c-[CCCHCHCCHCHCH]* → CCHCHCHCCHCHC* on Rh(111)
functional: r2SCAN+rVV10//rev-vdW-DF2
remark: not checked against measurements; the slab's lower magnetic state isn't used
reaction energy with each species adsorbed separately: -0.74 eV

Ru (0001), bare, reaction [C5H14NSi]* + HfCp2Cl2 → Cl* + [C5H14NSi]Hf(C5H5)2Cl* (HfCp2Cl2 = dichlorobis(cyclopentadienyl)hafnium) at a full inhibitor layer of (dimethylamino)trimethylsilane (bound by SiMe3(NMe2) → SiC5H14N* + ½ H2; 1.9 per nm²), 1.57 nm² supercell
functional: r2SCAN+rVV10
remark: not checked against measurements
energy change of reaction from isolated reactants to adsorbed products: 0.03 eV

cleavage of hydrogen from surface-bound HCN, with CN and H both staying adsorbed, on NbSi2(10-12) terminated by silicon
functional: optB88-vdW//rev-vdW-DF2
remark: not checked against measurements
reaction energy with each species adsorbed separately: 0.40 eV

the reaction cyclo[CH2CH2CH2CH2CH2CH2CHCH]* → cyclo[CH2CH2CH2CHCH2CH2CHCH]* + H* on Ir(111)
functional: RPBE//rev-vdW-DF2
remark: not checked against measurements
reaction energy with each species adsorbed separately: 0.80 eV

the reaction Mo(CH3NCH2)(N(CH3)2)* → Mo(N(CH3)2)* + CH3NCH2* on Mo(110)
functional: optB88-vdW//rev-vdW-DF2
remark: this method puts whole depositions too far uphill
reaction energy with each species adsorbed separately: 0.53 eV

amorphous HfAl2O5, reaction Al-O + HF → Al-F + H-O of one molecule with one Al-O bond, at one 1.85 Å bond picked for a low transition state, with the attacked Al bonded to 5 O, and the leaving O to 3 Al at angles of 95° and 125° to the bond
functional: rev-vdW-DF2 on r2SCAN+rVV10 geometries
remark: the same calculation in r2SCAN+rVV10 missed its lab check on reaction energies; a learned potential made the glass; other bonds change too; the search is unsure in glasses with a metal; the molecule falls apart with no barrier; the attacked bond doesn't fully break
ΔE_rxn (vs. free molecule + empty glass, negative = favourable): -0.58 eV

α-cristobalite SiO2(101) at a single-silanol coverage of 4.9 groups/nm², etch step (*O)3Si(OCH3) + HF(g) + H2O(g) → (*O)2SiF(OCH3) + *OH + H2O(g) (HF breaking the Si-O back bond, with H2O as the proton's relay), 1.63 nm² surface cell
functional: r2SCAN+rVV10
remark: not checked against measurements; the product is barely a minimum
final-state energy relative to the separated reactants (products still adsorbed): -0.37 eV

elementary step cyclo-C6* → open-chain C6* over Si-terminated Mo3Si(110), chain-C6: a chain of bare carbon atoms, ring-C6: a ring of bare carbon atoms
functional: rev-vdW-DF2
remark: not checked against measurements
reaction energy with each species adsorbed separately: -0.98 eV

surface decomposition of CH3CH* to CH2CH* + H* on the Si termination of TiSi2(111) in the C54 phase
functional: optB88-vdW//rev-vdW-DF2
remark: not checked against measurements
reaction energy with each species adsorbed separately: 0.03 eV

a-InGaZnO4 with 6.9 OH/nm², reaction O-H* + Hf(NMe2)4 → O-Hf(NMe2)3* + HNMe2 (first ligand exchange), 1.16 nm² surface cell
functional: r2SCAN+rVV10
remark: not checked against measurements; one patch of a glass that a learned potential made
overall reaction energy, from separated reactants to separated products: -1.57 eV
energy of the separated products relative to the separated reactants, at the best site found: -2.52 eV
reaction energy excluding product desorption (separated reactants to adsorbed products): -2.57 eV
energy needed to release the adsorbed product into the gas phase: 1.00 eV

Si36N22C28H54 model of a-SiCN:H at 39 at% H, reaction Si-N + H2O → Si-OH + H-N of one molecule with one Si-N bond, for one representative 1.72 Å Si–N bond, attacked Si coordinated by 4 N, leaving N by 3 Si, at 120° and 127° to the breaking bond
functional: r2SCAN on r2SCAN+rVV10 geometries
remark: the same calculation in r2SCAN+rVV10 missed its lab check on reaction energies; the glass is a bond-switching model; other bonds change too; the attacked bond doesn't fully break
ΔE_rxn (vs. free molecule + empty glass, negative = favourable): 1.14 eV

hydroxylated (0001) surface of hexagonal La2O3 with 10.0 OH groups per nm², reaction O-H* + HfCl4 → O-HfCl3* + HCl (first ligand exchange), 1.20 nm² surface cell
functional: RPBE//r2SCAN+rVV10
remark: not checked against measurements
energy of the separated products relative to the separated reactants, at the best site found: -1.34 eV